Computed values

## AuFeMn2N (P4/mmm, no. 123)
DFT-r2SCAN results
normalized volume derivative of the magnetic moment, (V/M)(dM/dV): 0.54
inverse volume compressibility: 161 GPa

## Co12Sc2As7 (P-6, no. 174)
DFT-r2SCAN results
normalized volume derivative of the magnetic moment, (V/M)(dM/dV): 1.02
inverse volume compressibility: 173 GPa

## CrVHf (Imma, no. 74)
DFT-r2SCAN results
normalized volume derivative of the magnetic moment, (V/M)(dM/dV): 4.55
inverse volume compressibility: 103 GPa

## Pt5CoSc6 (Cmmm, no. 65)
DFT-r2SCAN results
normalized volume derivative of the magnetic moment, (V/M)(dM/dV): 0.86
inverse volume compressibility: 141 GPa

## Ru2InO6 (P-3m1, no. 164)
DFT-r2SCAN results
normalized volume derivative of the magnetic moment, (V/M)(dM/dV): 0.52
inverse volume compressibility: 128 GPa

## FeY6Te2 (P-62m, no. 189)
r2SCAN+rVV10 results
normalized volume derivative of the magnetic moment, (V/M)(dM/dV): 0.53
inverse volume compressibility: 58.9 GPa

## Ga2ZnRu4Sc (P4/mmm, no. 123)
DFT-r2SCAN results
normalized volume derivative of the magnetic moment, (V/M)(dM/dV): 2.51
inverse volume compressibility: 192 GPa

## Mn5GeSi2 (Amm2)
DFT-r2SCAN results
normalized volume derivative of the magnetic moment, (V/M)(dM/dV): 0.75
inverse volume compressibility: 138 GPa

## Ga2Rh3Co (P4/mmm, no. 123)
DFT-r2SCAN results
normalized volume derivative of the magnetic moment, (V/M)(dM/dV): 0.13
inverse volume compressibility: 212 GPa

## Ru2MnZr (P4/mmm, no. 123)
DFT-r2SCAN results
normalized volume derivative of the magnetic moment, (V/M)(dM/dV): 0.69
inverse volume compressibility: 191 GPa

## ZnRh2Mn (Fm-3m, no. 225)
DFT-r2SCAN results
normalized volume derivative of the magnetic moment, (V/M)(dM/dV): 0.62
inverse volume compressibility: 187 GPa

## RuMnV6 (Amm2, no. 38)
DFT-r2SCAN results
normalized volume derivative of the magnetic moment, (V/M)(dM/dV): 19.1
inverse volume compressibility: 159 GPa

## HfNiIrPt (Pmmm)
DFT-r2SCAN results
normalized volume derivative of the magnetic moment, (V/M)(dM/dV): 1.46
inverse volume compressibility: 243 GPa

## InEu3P3 (Pnma, no. 62)
r2SCAN+rVV10 results
normalized volume derivative of the magnetic moment, (V/M)(dM/dV): 0.01
inverse volume compressibility: 48.6 GPa

## AlCa3 (Pnma, no. 62)
DFT-r2SCAN results
normalized volume derivative of the magnetic moment, (V/M)(dM/dV): -0.04
inverse volume compressibility: 23.4 GPa

## Rh2YBa3O9 (P-3m1, no. 164)
DFT-r2SCAN results
normalized volume derivative of the magnetic moment, (V/M)(dM/dV): 0.08
inverse volume compressibility: 152 GPa